Simulation summary

Within RPBE ΔSCF on r²SCAN+rVV10 geometries, an O atom (bonded to Mo, and to Al and Ru of the surface) of intact adsorbed MoO2Cl2 on RuAl(110) (clean surface) (θ = 1.00 nm⁻²) (remark: its lab check passed, but had no case like this; partly dissociated, with a bond stretched by over 18%; at best metastable, as a reacted form is lower) is found to have an O 1s core-electron binding energy (CEBE) from EF on a scale anchored to one measured line of 530.18 eV.
Within r²SCAN ΔSCF on r²SCAN+rVV10 geometries, an O atom (bonded to C, and to Hf of the surface) of intact adsorbed acetic acid on bare monoclinic-phase HfO2 (-111) substrate (θ = 0.76 nm⁻²) (remark: its lab check passed, but had no case like this; at best metastable, as a reacted form is lower) is found to have a binding energy Eb of the oxygen 1s level with respect to the vacuum level of the surface without adsorbates (calibrated to one measured line) of 536.27 eV, an O 1s core-level shift with respect to the substrate line of 0.78 eV, an O 1s CLS in the initial-state approximation, relative to the substrate peak of -0.21 eV and an O 1s XPS shift due to final-state effects, measured from the substrate's own peak of 0.99 eV.
An O atom (bonded to H and C, and to Ir of the surface; donating an H bond to O) of intact adsorbed MeOH on Ir(111) surface with a 1/4 ML (2×2) oxygen overlayer in fcc hollow sites (θ = 0.98 nm⁻²) was studied in RPBE ΔSCF on r²SCAN+rVV10 geometries, where its O 1s core-electron binding energy (CEBE) from EF on a scale anchored to one measured line equals 533.05 eV.
Within HSE06 ΔSCF on r²SCAN+rVV10 geometries, a surface O atom (bonded to Zn, and to W of the adsorbate; 0.3 Å below the adsorbate-free surface's top heavy atom) beside intact adsorbed WF6 on OH-terminated amorphous InGaZnO4 (6.9 OH nm⁻²) (θ = 0.86 nm⁻²) (remark: its lab check passed, but had no case like this; one small patch, and a learned potential made the glass; the surface is metastable, as it has a lower form; a bond of the surface opens) is found to have a binding energy Eb of the oxygen 1s level with respect to the vacuum level of the surface without adsorbates (calibrated to one measured line) of 536.38 eV and an O 1s core-level shift with respect to the substrate line of 1.84 eV.